1. IrAl (space group Pm-3m), interstitial F, most stable site, F next to 2 Al and 2 Ir, F taken from HF with release of H2: RPBE on rescaled r2SCAN geometries (remark: not checked against measurements; the real crystal is probably full of vacancies, unlike this ideal one) E_sol (no ZPE) 4.78 eV, dissolution energy with r2SCAN zero-point correction 4.74 eV
2. Mo interstitial in a-Zn2SiO4, charge 0, mean over cells' lowest sites: r2SCAN+rVV10 on r2SCAN geometries (remark: not checked against measurements; a learned potential made the glass; charge or spin leaves the guest in some cells; an electronic state is unsure) heat of solution relative to bulk Mo 1.98 eV, solution energy relative to a free Mo atom -4.01 eV
3. an extra Ru atom in amorphous Nb2O5, charge +1, Fermi level at mid-gap, mean over cells' lowest sites: PBEsol on r2SCAN geometries (remark: not checked against measurements; a learned potential made the glass; charge or spin leaves the guest in some cells) heat of solution relative to bulk Ru 0.86 eV, solution energy relative to a free Ru atom -6.91 eV
4. tungsten (space group Im-3m), S interstitial (S(i)), most stable site, S next to 6 W, S taken from S2 gas: PBEsol on rescaled r2SCAN geometries (remark: not checked against measurements) E_sol (no ZPE) 4.86 eV, dissolution energy with r2SCAN zero-point correction 4.92 eV